Q: What does SevenNet-l3i5 (machine-learned potential) give for a neutral tungsten vacancy defect in WNbS3Te [P3m1, trigonal] (biaxial ε_∥ = +0.8%, (0001) plane in the ordered lattice's basis, cell size 24 atoms, μ_i at pure-element values) (remark: doubtful: it includes the strain energy of another functional's geometry)?
A: The defect formation energy is 2.56 eV.

Q: What does PET-OMat-S (machine-learned potential) give for a neutral arsenic vacancy defect (site 2 of 3) in Al6PAs3Sb2 [Cm, monoclinic] (36-atom supercell, referenced to the pure elements)?
A: The defect formation energy is 3.77 eV.

Task: estimate the rev-vdW-DF2 result for a neutral tantalum-on-molybdenum antisite (site 1 of 2) in Mo2WTaS8 [P3m1, trigonal] (36-atom supercell, referenced to the pure elements).
Answer: defect formation energy -0.51 eV

Task: estimate the PET-OMat-S (machine-learned potential) result for a neutral gallium vacancy defect in AlGa2As3 [Imm2, orthorhombic] (30-atom supercell, referenced to the pure elements).
Answer: defect formation energy 3.30 eV

Q: What does MS2 give for a neutral molybdenum vacancy defect in MoWTaN3 [R3, rhombohedral] (24-atom supercell, referenced to the pure elements) (remark: doubtful: it includes the strain energy of another functional's geometry)?
A: The defect formation energy is -1.28 eV.

Q: What does DFT (r2SCAN) give for a neutral indium-on-arsenic antisite (next to 4 In) in AlGaIn2As4 [R3m, rhombohedral] (32-atom supercell, referenced to the pure elements) (remark: doubtful)?
A: The defect formation energy is 2.11 eV.

Q: What does MACE-MPA-0 (machine-learned potential) give for neutral interstitial germanium in ordered Si0.5Ge0.375Sn0.125 [P3m1, trigonal] (32-atom supercell, referenced to the pure elements)?
A: The defect formation energy is 1.96 eV.

Task: estimate the DFT (PBEsol) result for a neutral tungsten-on-molybdenum antisite in ordered Mo0.5W0.5O3 [P4mm, tetragonal] (32-atom supercell, referenced to the pure elements) (remark: doubtful).
Answer: defect formation energy -0.79 eV

Q: What does DFT (PBEsol) give for a neutral antimony vacancy defect (site 5 of 5) in ordered In0.4Al0.6Sb [P1, triclinic] (30-atom supercell, referenced to the pure elements) (remark: doubtful: it includes the strain energy of another functional's geometry)?
A: The defect formation energy is 3.19 eV.

Q: What does SevenNet-0 (machine-learned potential) give for a neutral nitrogen-on-carbon antisite in NbZrCN [P4/mmm, tetragonal] (32-atom supercell, referenced to the pure elements)?
A: The defect formation energy is -1.30 eV.

Task: estimate the DFT (PBE) result for a neutral lanthanum-on-indium antisite in In3La [Pm-3m, cubic] (32-atom host supercell, La-rich regime).
Answer: defect formation energy -0.20 eV

Task: estimate the DFT (PBEsol) result for a neutral phosphorus-on-manganese antisite in FeMnP2 [Pmn21, orthorhombic] (32-atom supercell, referenced to the pure elements).
Answer: defect formation energy 3.45 eV

Q: What does DFT (PBE) give for a neutral arsenic vacancy defect in BAlAs2 [P-4m2, tetragonal] (32-atom supercell, referenced to the pure elements)?
A: The defect formation energy is 2.43 eV.

Q: What does MACE-MPA-0 (machine-learned potential) give for neutral interstitial oxygen in ordered Hf0.25Zr0.75O2 [I-42m, tetragonal] (24-atom supercell, referenced to the pure elements)?
A: The defect formation energy is 1.96 eV.

Q: What does SevenNet-l3i5 (machine-learned potential) give for a neutral interstitial copper atom in Al5InN6 [Cm, monoclinic] (36-atom supercell, referenced to the pure elements)?
A: The defect formation energy is 4.26 eV.

Q: What does PET-OMat-S (machine-learned potential) give for a neutral lutetium vacancy defect in PbPd2Lu2 [P4/mbm, tetragonal] (30-atom supercell, referenced to the pure elements)?
A: The defect formation energy is 2.83 eV.